{"compound": "WS2 (N = 6) in the AbA–CaC–BcB–CaC–AbA–BcB stacking order", "system": "sites lettered from the bottom, anions in capitals", "method": "rev-vdW-DF2 with spin-orbit coupling", "remark": "not checked against measurements", "difference in mean electrostatic potential at the atomic sites (layer 2 minus layer 1, counted from the bottom) [mV]": 68.4, "difference in mean electrostatic potential at the atomic sites (layer 3 minus layer 2, counted from the bottom) [mV]": 60.3, "difference in mean electrostatic potential at the atomic sites (layer 4 minus layer 3, counted from the bottom) [mV]": -60.2, "difference in mean electrostatic potential at the atomic sites (layer 5 minus layer 4, counted from the bottom) [mV]": -60.8, "difference in mean electrostatic potential at the atomic sites (layer 6 minus layer 5, counted from the bottom) [mV]": -68.4}